First-principles data

* PtAl2 (space group Fm-3m), P migration by the interstitial mechanism, at rest P takes a site of Pt and pushes that atom out, under 1 bar each of PH3 and H2, as if the solution stayed dilute and no compound formed: r2SCAN + harmonic transition-state theory (remark: not checked against measurements; the lowest interstitial has a host atom off its site, which may take a high barrier to reach; in the undisturbed crystal it would dissolve less, bind to vacancies much more strongly and perhaps move faster; reaching this path from the most stable site may cost more; beyond the dilute limit, so only a formal value) log10 permeability in atoms/(m·s) at 100 °C -6.5, log10 permeability in atoms/(m·s) at 400 °C 7.0, log10 permeability in atoms/(m·s) at 800 °C 13.4
* Ge in place of one Ti atom 3.1 Å below the Si/Ti-terminated TiSi(210) surface, axes b < c < a, Ge relaxes off the site: r2SCAN+rVV10 on rescaled rev-vdW-DF2 geometries (remark: the same calculation in rev-vdW-DF2 missed its lab check on pure metals) E$_{f}$(Ge_Ti) with respect to solid Ge and Ti 3.76 eV, segregation energy ΔE$_{seg}$ referenced to a like site 5.1 Å beneath the surface (negative values favour this site) -0.79 eV
* hydroxylated m-HfO$_{2}$(001) with 7.6 bridging OH per nm², reaction O-AlMe2* + H2O → O-AlMe(OH)* + CH4 (co-reactant's ligand exchange; following O-H* + AlMe3 → O-AlMe2* + CH4; the grafted Al is bonded to two O and one OH of the surface), calculated in a cell of 1.06 square nanometers: transition-state theory on RPBE//r2SCAN+rVV10 (remark: r2SCAN+rVV10 missed its lab check on barriers; the barrier may be largely the molecule's release from another site; this method's largest rise lies between other states) log10 surface reaction rate constant (s⁻¹, from the adsorbed state, 400 °C) 6.0
* initially clean Al(111) with 10.9 Br atoms added per nm², recoil ejection of AlBr2 from the surface, individual trajectory after a 1.834 eV surface-normal kick toward the vacuum on AlBr$_{2}$ as a whole, linked to the slab by 2 Al–Br bonds, its Al located 2.06 Å below the uppermost atom, 0.83 nm² cell at 0 K: r2SCAN molecular dynamics (remark: may be off, as the trajectory didn't conserve energy well) ΔE$_{pot}$ at 39.03 fs 0.34 eV, ΔE$_{pot}$ at 89.67 fs 0.65 eV, ΔE$_{pot}$ at 179.27 fs 0.69 eV, ΔE$_{pot}$ at 522.1 fs 0.91 eV, ΔE$_{pot}$ at 1133.74 fs 1.00 eV, ΔE$_{pot}$ at 1285.68 fs 1.17 eV